Computed values

amorphous GaZnO_x (Ga/Zn = 1/1), Zn atom (neighbours O at 1.99, 2.00, 2.02, 2.26 and 2.35 Å; nearest metal Ga at 2.87 Å; 4.2 Å from the defect) at an O vacancy (charge +1; the missing O was bonded to 1 Ga and 2 Zn; nearest metals Ga at 1.5 Å, Zn at 2.1 Å, Zn at 2.2 Å, Ga at 2.9 Å and Ga at 3.2 Å) by DFT (r2SCAN) (remark: not checked against measurements; a learned potential made the glass; the isotropic part lacks core polarization; this form is never the stable one in HSE06) -> A<sub>iso</sub>(⁶⁷Zn) 11.3 MHz, ⁶⁷Zn hyperfine tensor eigenvalue closest to zero 10.7 MHz, principal ⁶⁷Zn hyperfine coupling constant of intermediate magnitude 11.1 MHz, principal ⁶⁷Zn HFCC (largest in magnitude) 12.2 MHz
amorphous In-Ga-Zn oxide (In:Ga:Zn = 1:3:6), Zn atom (neighbours O at 1.92, 1.93 and 1.99 Å; H at 1.73 Å; nearest metal Zn at 2.88 Å; 1.73 Å from the defect) at interstitial H (charge 0; as H on metal; nearest metals Zn at 1.7 Å, Zn at 1.7 Å, Zn at 2.8 Å, Zn at 3.0 Å and Zn at 3.1 Å) by HSE06 on r2SCAN geometries (remark: a learned potential made the glass; the structure isn't a minimum in HSE06; the isotropic part lacks core polarization; this form is never the stable one in HSE06) -> A<sub>iso</sub>(⁶⁷Zn) -27.6 MHz, ⁶⁷Zn hyperfine tensor eigenvalue closest to zero -16.6 MHz, principal ⁶⁷Zn hyperfine coupling constant of intermediate magnitude -31.9 MHz, principal ⁶⁷Zn HFCC (largest in magnitude) -34.4 MHz
amorphous GaZnO_x (Ga/Zn = 1/2), Zn atom (neighbours O at 2.04, 2.05, 2.07, 2.19 and 2.20 Å; nearest metal Ga at 2.84 Å; 4.2 Å from the defect) at an O vacancy (charge +1; the missing O was bonded to 2 Ga and 2 Zn; nearest metals Zn at 1.7 Å, Ga at 1.8 Å, Ga at 2.2 Å, Zn at 2.9 Å and Ga at 3.6 Å) by HSE06 on r2SCAN geometries (remark: not checked against measurements; a learned potential made the glass; the isotropic part lacks core polarization; this form is never the stable one in HSE06) -> A<sub>iso</sub>(⁶⁷Zn) 12.6 MHz, ⁶⁷Zn hyperfine tensor eigenvalue closest to zero 12.4 MHz, principal ⁶⁷Zn hyperfine coupling constant of intermediate magnitude 12.4 MHz, principal ⁶⁷Zn HFCC (largest in magnitude) 12.9 MHz
amorphous GaZnO_x (Ga/Zn = 1/5), Zn atom (neighbours O at 1.92, 1.96 and 1.98 Å; nearest metal Zn at 2.64 Å; 2.08 Å from the defect) at an O vacancy (charge +1; the missing O was bonded to 4 Zn; nearest metals Zn at 1.7 Å, Zn at 1.9 Å, Zn at 2.1 Å, Zn at 2.5 Å and Zn at 3.4 Å) by LAK on r2SCAN geometries (remark: not checked against measurements; a learned potential made the glass; the isotropic part lacks core polarization; this form is never the stable one in HSE06) -> A<sub>iso</sub>(⁶⁷Zn) 118 MHz, ⁶⁷Zn hyperfine tensor eigenvalue closest to zero 107 MHz, principal ⁶⁷Zn hyperfine coupling constant of intermediate magnitude 111 MHz, principal ⁶⁷Zn HFCC (largest in magnitude) 136 MHz
amorphous In-Zn oxide (In:Zn = 1:3), Zn atom (neighbours O at 1.91, 1.92 and 2.01 Å; nearest metal Zn at 3.01 Å; 2.0 Å from the defect) at an O vacancy (charge +1; the missing O was bonded to 1 In and 3 Zn; nearest metals Zn at 1.8 Å, Zn at 2.0 Å, Zn at 2.4 Å, In at 2.6 Å and Zn at 3.1 Å) by LAK on r2SCAN geometries (remark: not checked against measurements; a learned potential made the glass; it may ionize in a larger cell; the isotropic part lacks core polarization; this form is never the stable one in HSE06) -> A<sub>iso</sub>(⁶⁷Zn) 128 MHz, ⁶⁷Zn hyperfine tensor eigenvalue closest to zero 119 MHz, principal ⁶⁷Zn hyperfine coupling constant of intermediate magnitude 122 MHz, principal ⁶⁷Zn HFCC (largest in magnitude) 144 MHz
amorphous In-Ga-Zn-O (In:Ga:Zn = 2:1:2), Zn atom (neighbours O at 1.91, 1.94 and 1.96 Å; nearest metal Zn at 2.82 Å; 1.89 Å from the defect) at an O vacancy (charge +1; the missing O was bonded to 2 In and 2 Zn; nearest metals Zn at 1.8 Å, Zn at 1.9 Å, In at 2.2 Å, In at 2.6 Å and Ga at 3.3 Å) by LAK on r2SCAN geometries (remark: not checked against measurements; a learned potential made the glass; it may ionize in a larger cell; the isotropic part lacks core polarization; this form is never the stable one in HSE06) -> A<sub>iso</sub>(⁶⁷Zn) 153 MHz, ⁶⁷Zn hyperfine tensor eigenvalue closest to zero 142 MHz, principal ⁶⁷Zn hyperfine coupling constant of intermediate magnitude 147 MHz, principal ⁶⁷Zn HFCC (largest in magnitude) 169 MHz
amorphous In-Ga-Zn oxide (In:Ga:Zn = 1:1:4), Zn atom (neighbours O at 1.97, 2.01, 2.03 and 2.12 Å; nearest metal Zn at 2.90 Å; 2.29 Å from the defect) at an O vacancy (charge +1; the missing O was bonded to 2 In and 2 Zn; nearest metals In at 1.7 Å, Zn at 2.0 Å, Zn at 2.3 Å, Ga at 3.0 Å and In at 3.1 Å) by HSE06 on r2SCAN geometries (remark: not checked against measurements; a learned potential made the glass; the isotropic part lacks core polarization; this form is never the stable one in HSE06) -> A<sub>iso</sub>(⁶⁷Zn) 42.0 MHz, ⁶⁷Zn hyperfine tensor eigenvalue closest to zero 38.8 MHz, principal ⁶⁷Zn hyperfine coupling constant of intermediate magnitude 40.7 MHz, principal ⁶⁷Zn HFCC (largest in magnitude) 46.6 MHz
amorphous InGaZnO4, metal with the most spin at an O vacancy holding two H (charge +1; with a neutral H atom or a hole on O) by DFT (r2SCAN) (remark: not checked against measurements; a learned potential made the glass; the isotropic part lacks core polarization; such forms are almost never the stable ones; some sites aren't minima in HSE06; most sites ionize in HSE06) -> isotropic ⁶⁷Zn hyperfine coupling (mean over 5 sites where that is Zn) -61.0 MHz, isotropic ⁶⁷Zn hyperfine coupling (lowest of 5 sites where that is Zn) -83.0 MHz, isotropic ⁶⁷Zn hyperfine coupling (highest of 5 sites where that is Zn) -51.0 MHz, scatter (1σ) of the isotropic ⁶⁷Zn hyperfine coupling (over 5 sites where that is Zn) 14 MHz
amorphous In-Ga-Zn oxide (In:Ga:Zn = 1:3:2), Zn atom (neighbours O at 1.92, 1.93, 1.96 and 2.08 Å; nearest metal Zn at 2.78 Å; 3.02 Å from the defect) at interstitial H (charge 0; as H on metal; nearest metals In at 2.2 Å, Ga at 2.7 Å, Ga at 2.9 Å, Zn at 3.0 Å and Zn at 3.0 Å) by LAK on r2SCAN geometries (remark: a learned potential made the glass; the isotropic part lacks core polarization; this form is never the stable one in HSE06) -> A<sub>iso</sub>(⁶⁷Zn) -5.2 MHz, ⁶⁷Zn hyperfine tensor eigenvalue closest to zero -5.0 MHz, principal ⁶⁷Zn hyperfine coupling constant of intermediate magnitude -5.3 MHz, principal ⁶⁷Zn HFCC (largest in magnitude) -5.4 MHz
amorphous In-Ga-Zn oxide (In:Ga:Zn = 1:4:1), Zn atom (neighbours O at 1.95, 1.97, 2.05 and 2.09 Å; nearest metal Ga at 3.21 Å; 3.27 Å from the defect) at an O vacancy (charge +1; the missing O was bonded to 3 Ga; nearest metals Ga at 1.8 Å, Ga at 2.4 Å, Ga at 2.8 Å, Ga at 2.9 Å and Ga at 3.1 Å) by LAK on r2SCAN geometries (remark: not checked against measurements; a learned potential made the glass; the isotropic part lacks core polarization; this form is never the stable one in HSE06) -> A<sub>iso</sub>(⁶⁷Zn) -1.6 MHz, ⁶⁷Zn hyperfine tensor eigenvalue closest to zero -0.4 MHz, principal ⁶⁷Zn hyperfine coupling constant of intermediate magnitude -1.6 MHz, principal ⁶⁷Zn HFCC (largest in magnitude) -3.0 MHz
amorphous In-Ga-Zn-O (In:Ga:Zn = 4:1:1), Zn atom (neighbours O at 1.93, 1.98, 2.01 and 2.08 Å; H at 1.70 Å; nearest metal In at 2.92 Å; 1.7 Å from the defect) at interstitial H (charge 0; as H on metal; nearest metals Zn at 1.7 Å, In at 2.5 Å, In at 2.7 Å, Zn at 2.9 Å and In at 3.1 Å) by HSE06 on r2SCAN geometries (remark: a learned potential made the glass; the structure isn't a minimum in HSE06; the isotropic part lacks core polarization; this form is never the stable one in HSE06) -> A<sub>iso</sub>(⁶⁷Zn) -51.0 MHz, ⁶⁷Zn hyperfine tensor eigenvalue closest to zero -35.6 MHz, principal ⁶⁷Zn hyperfine coupling constant of intermediate magnitude -51.3 MHz, principal ⁶⁷Zn HFCC (largest in magnitude) -66.0 MHz
amorphous InZnO_x (In/Zn = 1/1), Zn atom (neighbours O at 1.96, 1.98, 1.98 and 2.04 Å; H at 1.71 Å; nearest metal Zn at 2.71 Å; 1.71 Å from the defect) at interstitial H (charge 0; as H on metal; nearest metals Zn at 1.7 Å, In at 2.1 Å, Zn at 2.4 Å, Zn at 2.9 Å and In at 3.0 Å) by LAK on r2SCAN geometries (remark: a learned potential made the glass; the structure isn't a minimum in HSE06; the isotropic part lacks core polarization; this form is never the stable one in HSE06) -> A<sub>iso</sub>(⁶⁷Zn) -55.6 MHz, ⁶⁷Zn hyperfine tensor eigenvalue closest to zero -37.1 MHz, principal ⁶⁷Zn hyperfine coupling constant of intermediate magnitude -55.5 MHz, principal ⁶⁷Zn HFCC (largest in magnitude) -74.2 MHz
amorphous In-Ga-Zn oxide (In:Ga:Zn = 2:3:1), Zn atom (neighbours O at 1.99, 2.01, 2.03 and 2.18 Å; nearest metal Ga at 3.15 Å; 2.03 Å from the defect) at an O vacancy (charge +1; the missing O was bonded to 2 Ga and 1 Zn; nearest metals Ga at 1.8 Å, Zn at 2.0 Å, In at 2.5 Å, Ga at 3.0 Å and Zn at 3.2 Å) by HSE06 on r2SCAN geometries (remark: not checked against measurements; a learned potential made the glass; it may ionize in a larger cell; the isotropic part lacks core polarization; this form is never the stable one in HSE06) -> A<sub>iso</sub>(⁶⁷Zn) 74.1 MHz, ⁶⁷Zn hyperfine tensor eigenvalue closest to zero 70.2 MHz, principal ⁶⁷Zn hyperfine coupling constant of intermediate magnitude 71.5 MHz, principal ⁶⁷Zn HFCC (largest in magnitude) 80.5 MHz
amorphous In-Ga-Zn oxide (In:Ga:Zn = 1:1:2), Zn atom (neighbours O at 2.04, 2.09, 2.11, 2.12 and 2.17 Å; H at 1.75 Å; nearest metal In at 3.00 Å; 1.75 Å from the defect) at interstitial H (charge 0; as H on metal; nearest metals Zn at 1.7 Å, Zn at 2.3 Å, In at 2.7 Å, Ga at 2.7 Å and Zn at 3.0 Å) by HSE06 on r2SCAN geometries (remark: a learned potential made the glass; the isotropic part lacks core polarization; this form is never the stable one in HSE06) -> A<sub>iso</sub>(⁶⁷Zn) -26.4 MHz, ⁶⁷Zn hyperfine tensor eigenvalue closest to zero -8.6 MHz, principal ⁶⁷Zn hyperfine coupling constant of intermediate magnitude -32.0 MHz, principal ⁶⁷Zn HFCC (largest in magnitude) -38.7 MHz
amorphous In-Zn oxide (In:Zn = 1:2), Zn atom (neighbours O at 1.98, 2.02, 2.03 and 2.26 Å; H at 1.71 Å; nearest metal Zn at 3.05 Å; 1.71 Å from the defect) at an O vacancy holding two H (charge +1; as two H on metals; the missing O was bonded to 1 In and 3 Zn; nearest metals Zn at 1.7 Å, In at 1.9 Å, Zn at 2.2 Å, Zn at 2.7 Å and In at 3.2 Å) by DFT (r2SCAN) (remark: a learned potential made the glass; the isotropic part lacks core polarization; this form is never the stable one in HSE06) -> A<sub>iso</sub>(⁶⁷Zn) -11.1 MHz, ⁶⁷Zn hyperfine tensor eigenvalue closest to zero -0.3 MHz, principal ⁶⁷Zn hyperfine coupling constant of intermediate magnitude -13.9 MHz, principal ⁶⁷Zn HFCC (largest in magnitude) -19.2 MHz
amorphous In-Ga-Zn-O (In:Ga:Zn = 2:1:3), Zn atom (neighbours O at 1.87, 1.88 and 1.96 Å; nearest metal Ga at 2.96 Å; 2.08 Å from the defect) at an O vacancy (charge +1; the missing O was bonded to 2 In and 2 Zn; nearest metals In at 1.9 Å, Zn at 2.1 Å, In at 2.4 Å, Zn at 2.5 Å and Zn at 3.5 Å) by DFT (r2SCAN) (remark: not checked against measurements; a learned potential made the glass; the isotropic part lacks core polarization; this form is never the stable one in HSE06) -> A<sub>iso</sub>(⁶⁷Zn) 26.6 MHz, ⁶⁷Zn hyperfine tensor eigenvalue closest to zero 18.9 MHz, principal ⁶⁷Zn hyperfine coupling constant of intermediate magnitude 24.8 MHz, principal ⁶⁷Zn HFCC (largest in magnitude) 36.0 MHz
amorphous In-Ga-Zn-O (In:Ga:Zn = 1:2:1), Zn atom (neighbours O at 1.95, 1.95, 1.96 and 1.97 Å; H at 1.94 Å; nearest metal Ga at 3.07 Å; 1.94 Å from the defect) at interstitial H (charge 0; as H on metal; nearest metals Zn at 1.9 Å, Ga at 2.7 Å, Ga at 3.0 Å, Ga at 3.2 Å and Zn at 3.4 Å) by HSE06 on r2SCAN geometries (remark: a learned potential made the glass; the structure isn't a minimum in HSE06; the isotropic part lacks core polarization; this form is never the stable one in HSE06) -> A<sub>iso</sub>(⁶⁷Zn) -35.9 MHz, ⁶⁷Zn hyperfine tensor eigenvalue closest to zero -26.4 MHz, principal ⁶⁷Zn hyperfine coupling constant of intermediate magnitude -37.8 MHz, principal ⁶⁷Zn HFCC (largest in magnitude) -43.4 MHz
amorphous In-Ga-Zn-O (In:Ga:Zn = 2:1:1), Zn atom (neighbours O at 1.92, 1.94, 1.96 and 2.12 Å; H at 1.73 Å; nearest metal In at 2.93 Å; 1.73 Å from the defect) at interstitial H (charge 0; as H on metal; nearest metals Zn at 1.7 Å, In at 2.5 Å, Ga at 2.6 Å, In at 2.7 Å and In at 2.7 Å) by LAK on r2SCAN geometries (remark: a learned potential made the glass; the isotropic part lacks core polarization; this form is never the stable one in HSE06) -> A<sub>iso</sub>(⁶⁷Zn) -70.9 MHz, ⁶⁷Zn hyperfine tensor eigenvalue closest to zero -56.1 MHz, principal ⁶⁷Zn hyperfine coupling constant of intermediate magnitude -61.1 MHz, principal ⁶⁷Zn HFCC (largest in magnitude) -95.3 MHz